formula; space group; functional; resistivity times mean free path along worst axis [×10⁻¹⁶ Ω m²]
monoclinic Ga9 Ni13; C2/m, #12; DFT (r2SCAN); 27.0